DFT results

crystal & space group & method & result \\
\hline
Li4NiWO6 & C2 & r²SCAN+U shifted to the HSE06 gap & index of refraction at 589 nm almost perpendicular to the ab-plane 2.04; refractive index along the b axis at 589 nm 2.11; n(589 nm) at 7° from the a axis 2.14 \\
Cr4SnGeC2 & P-6m2 & r²SCAN & magnetic moment 0.00 μB per atom \\
RhCu2Sn4 & R-3m & r²SCAN & interband imaginary permittivity ε″ at 0.5 eV 54; interband imaginary permittivity ε″ at 0.75 eV 36; interband imaginary permittivity ε″ at 1 eV 29; interband imaginary permittivity ε″ at 1.25 eV 25; interband imaginary permittivity ε″ at 1.5 eV 23; interband imaginary permittivity ε″ at 2 eV 23 \\
thorium uranium oxide (ThU$_8$O$_{18}$) & P-1, triclinic & r²SCAN+U & convex hull distance ΔE$_{hull}$ 11 meV per atom; density 10.77 g/cm³ \\
intermetallic MnNiCuGa & F-43m, cubic & r²SCAN & real part of the dielectric function at 633 nm -3.2; ε″(633 nm) 12 \\
lanthanum zinc gallium germanide (La$_2$Zn$_4$Ga$_3$Ge) & P-4m2, tetragonal & r²SCAN & abs. cross section per particle volume (small sphere in water, 400–700 nm) 12 μm²/μm³; abs. cross section per particle volume (small sphere in water, 700–1350 nm) 5.3 μm²/μm³ \\
double perovskite ReMnCa$_2$O$_6$ & - & HSE06 & calculated minimum direct band gap 1.37 eV \\
intermetallic Ta$_4$Pt$_5$Sn$_5$ & I-4, tetragonal & r²SCAN shifted to the HSE06 gap & calculated optical absorption onset relative to E$_g$ 0.47 eV; absorption threshold for vertical transitions at α = 10 μm⁻¹ 2.04 eV; direct optical absorption coefficient α at λ = 589 nm 16 per μm; ideal solar cell efficiency for a 0.5 μm thick absorber with direct absorption only 17.1 % \\
intermetallic BaCa$_2$Ag$_2$ & P2$_1$/m, monoclinic & r²SCAN & atomic volume 34.0 Å³ per atom \\
C$_{13}$H$_{12}$N$_2$O$_2$ & P-1, triclinic & r²SCAN+rVV10 & electron band mass 17.00 mₑ \\
YbOs2P2 & I4/mmm & r²SCAN & R(450 nm) 43 %; R(550 nm) 39 %; R(633 nm) 40 %; R(650 nm) 41 % \\
intermetallic YMg$_9$Au$_3$ & C2/m, monoclinic & r²SCAN & interband imaginary permittivity ε″ at 0.5 eV 124; interband imaginary permittivity ε″ at 0.75 eV 62; interband imaginary permittivity ε″ at 1 eV 36; interband imaginary permittivity ε″ at 1.25 eV 23; interband imaginary permittivity ε″ at 1.5 eV 20; interband imaginary permittivity ε″ at 2 eV 18 \\
chromium nickel silicide (CrNi$_{14}$Si) & P4/mmm, tetragonal & r²SCAN & magnetic moment 0.30 μB per atom \\
Ca$_6$Si$_2$ON & Fm-3m, cubic & r²SCAN & perceptual lightness L* 59; CIE 1976 a* coordinate -4; CIELAB yellow-blue coordinate b* -4; chroma (C*$_{ab}$) 6 \\
Ta2Co5AlB2 & P4/mbm & r²SCAN & V$_{zz}$(Ta) 17.7 ×10²¹ V/m²; η$_Q$(Ta) 0.32; abs(C$_Q$) for Ta 1357 MHz; highest nuclear quadrupole resonance frequency of tantalum 288 MHz; V$_{zz}$(Al) 0.46 ×10²¹ V/m²; η$_Q$(Al) 0.00 \\
intermetallic ZrW$_6$Mo$_5$ & Immm, orthorhombic & r²SCAN & R(450 nm) 56 %; R(550 nm) 56 %; R(633 nm) 59 %; R(650 nm) 59 % \\